Q: What does PBEsol give for AlGa3P2Bi2 (space group C2)?
A: The transverse sound velocity v_t of the polycrystalline aggregate is 2.405 km/s and the Θ_D (elastic) is 271.6 K.

Q: What does EAM (force field) give for PdPtAg10 (space group C2/m, no. 12)?
A: The transverse sound velocity v_t of the polycrystalline aggregate is 1.761 km/s and the Θ_D (elastic) is 231.9 K.